Calculated properties

formula & case & theory & remark & effective coordination number (ECoN) of Hf & maximum hafnium offset with respect to its site in the ideal structure [angstrom] & maximum oxygen offset with respect to its site in the ideal structure [angstrom] \\
\hline
Ruddlesden-Popper Ba4Hf3O10 & (001) film at 0% biaxial strain, space group I4/mmm & r2SCAN+rVV10 & not checked against measurements & 6 & 0.03 & 0.03 \\